Calculations on CdMgSe2 [Cmc21] with DFT-PBEsol yield a mean electron effective mass of 0.11 electron masses.
With BLYP, we obtain for Ti2RuNiBi2 [I-42d] (on the lattice of Ti2RuNiSb2) a mean electron effective mass of 0.93 electron masses.
With DFT-HSE06, we obtain for Sc3Sb2Te [P-3m1] (remark: without LO-TO splitting) a highest zone-center phonon frequency of 223 cm⁻¹.
With DFT-PBEsol, we obtain for RhCuIn3 [I4mm] a formation energy of -0.08 eV per atom.
Calculations on C6Ge3Pb [R3m, rhombohedral] with revTPSS (remark: doubtful: it includes the strain energy of another functional's geometry) yield a formation energy of 0.83 eV per atom.
With WC, we obtain for ordered SrAuP0.5As0.5 [P-6m2, hexagonal] (+1.2% uniaxial strain along [11-20]) a computed band gap of 0.00 eV.
Calculations on CaLa2Nb2O9 [I4/mmm, tetragonal] with MACE-MPA-0 (machine-learned potential) (remark: without LO-TO splitting) yield a highest zone-center phonon frequency of 775 cm⁻¹.
Calculations on LiO8Sb3 [P2_1/c, monoclinic] with DFT-PBEsol yield a lowest optical phonon at the zone centre (negative if imaginary) of 59.72 cm⁻¹, a mean electronic relative permittivity of 4.634 and a long-wavelength refractive index (mean over directions) of 2.153.
Calculations on Fe6GaGe2 [P-62m, hexagonal] with rMGGAC yield a computed band gap of 0.00 eV.
With DFT-PBEsol, we obtain for Ti2W3Ni [C2] (at 6 GPa) a computed band gap of 0.00 eV.
Calculations on ordered In0.625Ga0.375As [C2/m, monoclinic] (on the lattice of In5Ga3Sb8) with HISS yield a computed band gap of 0.00 eV.
Calculations on C2NY6 [C2/m, monoclinic] with DFT-r2SCAN yield a volume of 22.3 Å³ per atom.
With HSEsol, we obtain for Sb2SnTe4 [R-3m, rhombohedral] (at 3 GPa) a computed band gap of 0.17 eV.
With DFT-PBEsol, we obtain for AgAu4Ca2In6Y4Zn [Imm2, orthorhombic] a formation energy of -0.69 eV per atom.
With DFT-PBEsol, we obtain for CuTa [P2_1/m, monoclinic] (on the lattice of TaRh) a transverse speed of sound in a polycrystal of 1.827 km/s and an elastic Debye temperature of 245.5 K.
Calculations on ordered Ag2Al0.5Ga0.5BS4 [C2, monoclinic] with MACE-MPA-0 (machine-learned potential) yield a volume of 19.1 Å³ per atom.